Compound; Symmetry; Functional; Resistivity–mean free path product along the worst axis [×10⁻¹⁶ Ω m²]
CeAgPb; P6₃mc; DFT (r2SCAN); 794